1. AlIn3P2Sb2 (Cm): PET-OMAD-S (machine-learned potential) B_0 54 GPa
2. AgBaN2 (P4/mmm): WC B_0 83 GPa